According to SevenNet-l3i5 (machine-learned potential), SnGeSeTe (Amm2) (-2.25% biaxial strain in the (001) plane) has a ΔE vs. the undeformed cell of 10.84 meV per atom and a half-trace of the in-plane stress tensor (compression negative) of -2.774 GPa.